Computed values

HSEsol predicts that RbKSn2Bi2 [P3m1] has a calculated energy separation between the highest filled and lowest empty states of 0.167 eV.
PBEsol predicts that a (10-10) slab of Co2AlSi2 [P-3m1] (10.1 Å thick film) has an E_surf of 2.57 J/m^2.
PBEsol gives Sb substituting for Si in Mg2YSi2 [P2/m] (1 in 12) a substitution energy E_sub of 0.45 eV.
PET-MAD-S 1.6 (machine-learned potential) predicts that the (110) surface of TiAuAl [I4mm] (6.2 Å film) has an E_surf of 1.52 J/m^2.
PET-OMat-S (machine-learned potential) gives V substituting for In in PdIn [Pm-3m] (1 in 16) a substitution energy E_sub of 1.05 eV.
HSE06 predicts that a slab cut parallel to the (100) plane of MnAu3 (~8 Å thick, outermost Au replaced by Pd) has a vacuum work function of 4.46 eV.
SG4 gives Zr3InN2 [P63/mmc] an average DOS within approximately ±0.4 eV of the Fermi level of 0.495 states/eV per atom.
PBEsol gives a (001) slab of Sc3Au2Ga4 [C2/m] (14.6 Å thick film) an average DOS within approximately ±0.2 eV of the Fermi level of 0.508 states/eV per atom.